First-principles data

At the r2SCAN+rVV10 level, the etch step (*NH)(*O)Si(OH)2 + H2O(g) + H2O(g) → (*NH)Si(OH)3 + *OH + H2O(g) (H2O breaking the Si-O back bond, with a second H2O as the proton's relay; once the site has reacted with 1 H2O) on a-Si2N2O with coverages of 1.7 nm⁻² for NH2, 3.4 nm⁻² for OH and 3.4 nm⁻² for NH (Si center with bond distances of 1.62, 1.63 and 1.66 Å to O and 1.71 Å to N before reaction, 1.66 Å bond cleaved, 1.18 nm² simulation cell) (remark: one patch of a glass that a learned potential made; one site of one small amorphous model; the surface is metastable, as it has a lower form) shows a highest occupied level of the slab (before the step, relative to vacuum) of -5.32 eV and a lowest unoccupied level of the slab (before the step, relative to vacuum) of -0.93 eV.
According to binary-encounter-Bethe (BEB) theory on G0W0 levels//ωB97X-D3(BJ), gaseous Co(OH) (name: hydroxocobalt) (remark: not checked against measurements; spin-contaminated) has a peak total electron-impact ionization cross section of 6.65 Å² and an electron energy at the peak of the ionization cross section of 101 eV.
At the r2SCAN-D4//ωB97X-D3(BJ) level, the gas-phase dissociative electron attachment e⁻ + NbF5(PMe3) → NbF4(PMe3) + F⁻ (remark: not checked against measurements) shows a thermochemical threshold energy at 0 K of 2.33 eV.
At the PBEsol on r2SCAN geometries level, a Cd_Nb center in niobium trialuminide (No. 139) (remark: not checked against measurements) shows a solution energy (against bulk Cd and bulk Nb) of 3.29 eV.
According to PBEsol, an adsorbed Co 6-mer on clean rutile-type TiO2(110) (minimum-energy configuration found, non-reacted with the surface) (remark: the same calculation in r2SCAN+rVV10 missed its lab check; an atom lies within the surface; includes the cost of raising sunken adatoms to the surface; depends on the slab's thickness) has a binding energy per atom against isolated adatoms (positive if bound) of 0.01 eV and an energy to detach one atom as an isolated adatom of 0.03 eV.
At the r2SCAN-D4//ωB97X-D3(BJ) level, the vapor-phase reaction of the amidinate Ir(Me-amd)(CO)2 with SiH2Cl2 yielding IrH(Me-amd)(SiHCl2)(CO)2 (Me-amd: N,N'-dimethylacetamidinate) (remark: the same calculation in ωB97M-V missed its lab check on transition metals' reaction enthalpies) shows a reaction enthalpy at 298 K of -77.1 kJ/mol.
At the PBEsol ΔSCF on r2SCAN+rVV10 geometries level, a surface Hf atom (bonded to 6 O and H; 1.2 Å below the adsorbate-free surface's top heavy atom) beside reacted B2H6 (split into BH2 (on Hf and O) and BH4 (on Hf)) on clean m-HfO2(001) (surface coverage 0.95 nm⁻²) (remark: its lab check passed, but had no case like this; the surface is metastable, as it has a lower form; its calibration, in a metal, may not carry over; other products may be lower; less sure for a transition metal in a compound) shows a core-level Hf 4f7/2 binding energy (from the vacuum level of the adsorbate-free surface, calibrated to one measured line) of 21.98 eV.
At the r²SCAN level, an O atom (of a hydroxyl; neighbours Ga at 1.88 Å (which has 5 O), In at 2.16 Å (6 O), In at 2.63 Å (6 O); H at 0.991 Å; 0.99 Å from the defect) at interstitial H (charge -1; as a hydroxyl; nearest metals Ga at 2.3 Å, Ga at 2.4 Å, In at 2.8 Å, In at 3.0 Å and In at 3.1 Å) in a-InGaO (In:Ga = 3:1) (remark: such values missed their lab check; a learned potential made the glass; it may ionize in a larger cell; metals trap two of the electrons, and in HSE06 such forms are almost never as stable as charge +1; the sign means little, as η is near 1) shows a quadrupole coupling C_Q of ¹⁷O of 5.62 MHz and a field-gradient asymmetry η of 0.80.